clean Cu(111), surface Cu atom (bonded to 9 Cu, and to Br of the adsorbate; level with the adsorbate-free surface's top heavy atom; one of 4 alike) beside reacted BBr3 (split into BBr2 (on Cu) and Br (on Cu)), adsorbed at an areal density of 1.14/nm²; PBEsol ΔSCF on r²SCAN+rVV10 geometries (remark: its lab check passed, but had no case like this; other products may be lower); Cu 2p3/2 core-electron binding energy (CEBE) from E_F on a scale anchored to one measured line 932.61 eV; Cu 2p3/2 core-level shift with respect to the substrate line -0.21 eV